1. GeSnBr4 (P4/nmm): rVV10 min. optical phonon freq. at Γ (imag. as negative) -67.05 cm-1
2. Nb-Ag-Cu compound Nb<sub>2</sub>AgCu (P4mm): DFT-PBEsol min. optical phonon freq. at Γ (imag. as negative) 123.1 cm-1
3. sphalerite zinc monoselenide, biaxially strained by +2.4% in the (001) plane: DFT-PBEsol min. optical phonon freq. at Γ (imag. as negative) 200.1 cm-1
4. GeO<sub>4</sub>Sn (Cmmm), +2.25% shear deformation between [010] and [001]: DFT-PBE min. optical phonon freq. at Γ (imag. as negative) 120.4 cm-1
5. AsSSe<sub>2</sub>Tl<sub>3</sub> (Cm), +1.6% [001] uniaxial strain: DFT-r2SCAN min. optical phonon freq. at Γ (imag. as negative) 18.38 cm-1
6. hafnium niobium carbide HfNbC<sub>2</sub> (P4/mmm): DFT-PBE min. optical phonon freq. at Γ (imag. as negative) 185.4 cm-1
7. ZnIn<sub>2</sub>Se<sub>4</sub> (zinc indium selenide) (I-4), biaxially strained by +2% in the (001) plane: PBE+D4 min. optical phonon freq. at Γ (imag. as negative) 68.83 cm-1
8. indium gallium aluminum antimonide In<sub>2</sub>GaAlSb<sub>4</sub> (P3m1): SevenNet-0 (machine-learned potential) min. optical phonon freq. at Γ (imag. as negative) 29.08 cm-1
9. LiCuIBr (P3m1): optB88-vdW min. optical phonon freq. at Γ (imag. as negative) 52.29 cm-1
10. Cd<sub>3</sub>HgS<sub>2</sub>Se<sub>2</sub> (P3m1), biaxially strained by +2% in the (0001) plane: Stillinger-Weber (force field) min. optical phonon freq. at Γ (imag. as negative) 46.13 cm-1
11. tantalum ruthenium oxide TaRuO<sub>4</sub> (Cmmm): CHGNet 0.3.0 (machine-learned potential) min. optical phonon freq. at Γ (imag. as negative) -89.09 cm-1
12. calcium zinc oxide CaZn<sub>3</sub>O<sub>4</sub> (Pm): DFT-PBE min. optical phonon freq. at Γ (imag. as negative) 84.71 cm-1
13. GeLiO<sub>5</sub>P (Pnma): CHGNet 0.3.0 (machine-learned potential) min. optical phonon freq. at Γ (imag. as negative) 59.79 cm-1
14. C1b AuMnSb: DFT-r2SCAN (remark: not the ground state) min. optical phonon freq. at Γ (imag. as negative) 122.4 cm-1
15. AlGaNP (P3m1): SevenNet-l3i5 (machine-learned potential) min. optical phonon freq. at Γ (imag. as negative) 70.91 cm-1
16. tetragonal barium metatitanate (P4mm), (100) plane strained biaxially by +2.4%, remaining dimensions unchanged: PET-OMAD-S (machine-learned potential) min. optical phonon freq. at Γ (imag. as negative) -223.7 cm-1